DFT results

amorphous InGaZnO4 with a low mass density of 4.75 g cm⁻³, O atom (bonded to 2 In and 2 Zn at 2.01 to 2.57 Å), quenched, defect-free, sample ID 7 by r2SCAN with semicore states (remark: such values missed their lab check; a learned potential made the glass) -> ¹⁷O QCC (C_Q) -3.07 MHz